First-principles data

At the RPBE//rev-vdW-DF2 level, the conversion of one adsorbed N2H4 to 2 adsorbed NH2 species on the molybdenum (110) surface precovered by C6H6 at an areal density of 1.1 per nm² (1.75 nm² cell) shows an Ea from the adsorbed reactant of 0.36 eV and a reverse barrier referenced to the products adsorbed separately of 3.05 eV.